Simulation summary

| Formula | Symmetry | Case | Functional | Remark | Result |
|---|---|---|---|---|---|
| monoclinic HfO2 | P2_1/c | Ca_Hf–Zr_Hf, charge -1, spin 1/2, about C1 symmetry, nucleus: Hf with 7 O at 2.03 to 2.34 Å, 2.04 Å from the atom with the most spin | HSE06 | this charge is never the stable one | atomic spin population (Voronoi partitioning) -0.016 electrons; spin-up minus spin-down s occupation in the atom's PAW sphere -0.001 electrons; local p-channel spin population (PAW-sphere projection) -0.001 electrons; d-orbital spin population in the atom's PAW sphere -0.015 electrons |
| cubic Y2O3 | - | F_O–H_i, charge -1, spin 1/2, about C1 symmetry, nucleus: Y with 5 O at 2.20 to 2.34 Å and 1 F at 2.35 Å, with the most spin | HSE06 | - | atomic spin population (Voronoi partitioning) 0.202 electrons; spin-up minus spin-down s occupation in the atom's PAW sphere 0.013 electrons; local p-channel spin population (PAW-sphere projection) 0.024 electrons; d-orbital spin population in the atom's PAW sphere 0.107 electrons; atomic f spin population ρf (PAW sphere) 0.003 electrons |